1. rutile (titanium dioxide), O vacancy (V_O), charge 0, spin 1, about C1 symmetry, nucleus: Ti with 6 O at 1.98 to 2.05 Å, 7.52 Å from the atom with the most spin: DD-PBE0 on HSE06 geometries (remark: not checked against measurements) nuclear quadrupole coupling constant C_Q of ⁴⁷Ti 25.8 MHz